Simulation summary

Q: What does PET-MAD-S 1.6 (machine-learned potential) give for yellow-phase CsPbI$_3$ (010) (film thickness 4.8 Å)?
A: The surface energy σ is 0.13 J/m².

Q: What does PBEsol give for Ni$_2$GeSi (010) (space group Pmc2$_1$) (film thickness 16.9 Å)?
A: The mean nearest-neighbor separation is 2.282 Å, the film thickness (nucleus to nucleus) is 15.40 Å and the shortest interatomic distance is 2.210 Å.

Q: What does PBE give for MnNiSeTe (space group P3m1) (remark: doubtful)?
A: The N(E) within ~0.4 eV of E$_F$ is 0.543 states/eV per atom, the spin polarization near the Fermi level is 19.59 % and the largest local spin magnetic moment μ$_{spin}$ is 3.688 Bohr magnetons.

Q: What does revPBE+D3(BJ) give for Cs$_2$Li$_2$Br$_3$Cl (space group P4mm)?
A: The hole effective mass m$_h$* harmonically averaged over directions is 0.900 m₀, the modulus of rigidity (Hill average) is 6.99 GPa, the Young's modulus (Voigt–Reuss–Hill average) is 18.19 GPa, the ω$_{max}$(Γ) of the simulation cell is 385.9 1/cm, the energy relative to the composition-weighted average of CsLiBr$_2$ and CsLiCl$_2$ in their P4/nmm forms is 5.962 meV/atom and the Poisson's ratio (Hill) is 0.300.

Task: estimate the PBEsol result for a substitutional Al impurity at the Si site (Al$_{\mathrm{Si}}$) (next to 2 Co and 2 Ni) in CoNi$_2$Si$_6$ (space group Immm) (1 in every 24 substituted).
Answer: cell length a 3.785 Å, lattice parameter b 5.349 Å, lattice parameter c 11.36 Å, average bond length at the dopant site (4 nearest neighbors) 2.383 Å and volume change per atom 0.433 %

Task: estimate the PBEsol result for WReCo$_2$P$_2$ (100) (space group Pmn2$_1$) (film thickness 3.8 Å) (remark: doubtful: it includes the strain energy of another functional's geometry).
Answer: surface energy σ 2.68 J/m²

Q: What does PET-OMat-S (machine-learned potential) give for D0a TaNi$_3$ (100) (film thickness 4.3 Å)?
A: The surface energy σ is 2.25 J/m².

Q: What does PBE give for MgHg$_2$Zn$_3$O$_6$ (100) (space group C2) (film thickness 10.1 Å)?
A: The conduction band minimum below the vacuum level is 5.09 eV.

Task: estimate the HSE06 result for a substitutional O impurity at the N site (O$_{\mathrm{N}}$) (site 2 of 6) in InAl$_5$N$_6$ (space group P3m1) (x_O = 16.7%) (remark: doubtful).
Answer: total spin moment m$_s$ of the cell 0.056 Bohr magnetons and largest local spin magnetic moment μ$_{spin}$ 0.013 Bohr magnetons

Task: estimate the PBE+D3(BJ) result for 1T-Nb$_2$CS$_2$.
Answer: N(E) within ~0.2 eV of E$_F$ 0.276 states/eV per atom

Task: estimate the LDA result for the (11-20) surface of InGa2As2Sb (space group P3m1) (6.3 Å film) (remark: doubtful: it includes the strain energy of another functional's geometry).
Answer: surface energy σ 0.68 J/m²

Task: estimate the PBEsol result for BaLiAgGeSe$_4$ (space group I$\bar{4}$) (remark: doubtful).
Answer: ε$_s$ 11.3

Q: What does PBE0@PBE give for GaAl$_5$N$_6$ (10$\bar{1}$0) (space group P31m) (film thickness 9.4 Å)?
A: The calculated bandgap is 4.74 eV.

Task: estimate the PBE result for neutral antisite Co on the Si sublattice (Co$_{\mathrm{Si}}$) (10-fold site) in CoAgSi$_4$ (space group R$\bar{3}$m) (24-atom simulation cell).
Answer: N(E) within ~0.4 eV of E$_F$ 0.428 states/eV per atom

Q: What does r2SCAN give for rhombohedral LaOF?
A: The cell length a is 4.049 Å, the lattice parameter c is 20.22 Å, the calculated density is 6.036 g/cc, the mean nearest-neighbor separation is 2.466 Å and the shortest interatomic distance is 2.408 Å.
Experiment gives it a = 4.051, c = 20.21 Å (rhombohedral, hexagonal axes). Experiment gives LaOF (CaF2 type, Fm-3m) a density of 6 g/cm³ (X-ray density from lattice constants, X-ray diffraction).

Task: estimate the PBE+D2 result for InGaS$_2$ (space group P3m1) (remark: doubtful: it includes the strain energy of another functional's geometry).
Answer: E$_{form}$ -0.51 eV/atom

Task: estimate the PBE result for Cd$_3$In (10$\bar{1}$0) (space group R$\bar{3}$m) (film thickness 5.8 Å).
Answer: mean nearest-neighbor separation 2.918 Å, film thickness (nucleus to nucleus) 5.824 Å and shortest interatomic distance 2.844 Å

Task: estimate the PBE result for SnGeO$_4$ (010) (space group P2$_1$/c) (film thickness 4.7 Å).
Answer: conduction band minimum below the vacuum level 6.22 eV

Q: What does PBE+D3(BJ) give for Sn$_3$S$_4$Se$_2$ (space group P$\bar{3}$m1)?
A: The cell length a is 3.726 Å and the lattice parameter c is 17.74 Å.

Task: estimate the PBE result for neutral antisite Zn on the Hg sublattice (Zn$_{\mathrm{Hg}}$) in HgZnS$_2$ (space group R3m) (28-atom simulation cell).
Answer: average outward displacement of the defect's nearest neighbors -0.183 Å and maximum host-atom displacement 0.212 Å

Task: estimate the LDA result for Mg2ZnO3 (space group P21/m).
Answer: cell length a 5.114 Å, lattice parameter b 2.963 Å, lattice parameter c 7.246 Å, calculated density 4.901 g/cc, mean nearest-neighbor separation 2.080 Å and angle between the a and c axes of the conventional cell 90.07 degrees

Task: estimate the PBEsol+D3(BJ) result for a (110)-oriented surface of argutite (GeO$_2$) (film thickness 15.7 Å).
Answer: E$_{vac}$ − E$_{VBM}$ 7.76 eV

Task: estimate the PET-MAD-S 1.6 (machine-learned potential) result for θ-TaN (11$\bar{2}$0) (film thickness 7.3 Å).
Answer: surface energy σ 3.34 J/m²

Task: estimate the MACE-MPA-0 (machine-learned potential) result for a neutral Ir-site vacancy (V$_{\mathrm{Ir}}$) in RhIrO$_4$ (space group Cmmm) (24-atom cell, μ$_i$ = μ$_i$(pure element)).
Answer: E$_f$ 4.15 eV

Q: What does PBE0@PBE give for a neutral Zn self-interstitial (Zn$_{\mathrm{i}}$) in Cd$_5$Zn$_5$S$_2$Te$_8$ (space group P1) (40-atom simulation cell)?
A: The calculated largest eigenvalue gap in the neighborhood of the Fermi level is 2.003 eV and the calculated energy gap between occupied and unoccupied states is 2.003 eV.

Q: What does PBE+D3(BJ) give for zinc-blende AlN (110) (film thickness 4.6 Å)?
A: The conduction band minimum below the vacuum level is 3.33 eV.
As measured, AlN (wurtzite, P63mc) has an electron affinity of 1.9 eV (298 K).

Task: estimate the PBEsol result for a substitutional Cd impurity at the Sb site (Cd$_{\mathrm{Sb}}$) in CuMnSb (space group I$\bar{4}$m2) (1 in every 8 substituted).
Answer: N(E) within ~0.4 eV of E$_F$ 0.419 states/eV per atom, total spin moment m$_s$ of the cell 0.081 Bohr magnetons and largest local spin magnetic moment μ$_{spin}$ 3.761 Bohr magnetons

Task: estimate the PBE+D3(BJ) result for a nanosheet of CdF$_2$.
Answer: conduction band minimum below the vacuum level 5.05 eV

Task: estimate the PBE result for the (110) surface of rock-salt LaSe (space group Fm-3m) (17.0 Å film) (remark: doubtful: it includes the strain energy of another functional's geometry).
Answer: surface energy σ 0.95 J/m²

Q: What does r2SCAN give for a substitutional Co impurity at the Cu site (Co$_{\mathrm{Cu}}$) in PtCuAl$_3$ (space group P3m1) (1 in every 6 substituted) (remark: doubtful: it includes the strain energy of another functional's geometry)?
A: The substitution energy E$_{sub}$ is -0.85 eV.

Task: estimate the LDA result for a nanosheet of Ga$_6$TeSe$_5$ (remark: doubtful).
Answer: conduction band minimum below the vacuum level 3.89 eV

Q: What does PBE give for a neutral Ge self-interstitial (Ge$_{\mathrm{i}}$) in SnGe$_3$Te$_4$ (space group Cm) (24-atom cell, μ$_i$ = μ$_i$(pure element))?
A: The E$_f$ is 2.07 eV.